Simulation summary

Zn₂GeSiN₄ (10-1) surface (space group P2₁, #4) by r²SCAN => surface energy 1.9 J/m²
palladium lead antimonide (Pd₃Pb₂Sb) (space group P6₃/mmc, #194), (11-22) slab by r²SCAN+rVV10 (remark: perhaps lowered by a distortion) => surface energy 1.1 J/m²
SrAuGa (space group P213), (201) surface by r²SCAN => surface energy 0.8 J/m²
beta-Ca₂SiO₄ (001) surface (space group P2₁/c, #14) by r²SCAN => surface energy 1.0 J/m²
indium tin telluride (InSnTe) (space group R-3m, #166), (0001) slab by r²SCAN+rVV10 => surface energy 0.1 J/m²
Ba4LaO5 (space group I4), (100) surface by r²SCAN+rVV10 => surface energy 0.7 J/m²
LaCuTeS (space group P21/c), (102) surface by r²SCAN+rVV10 => surface energy 0.7 J/m²
nickel aluminum oxide (Ni₃AlO₆) (space group R3, #146), (10-17) slab by r²SCAN => surface energy 1.5 J/m²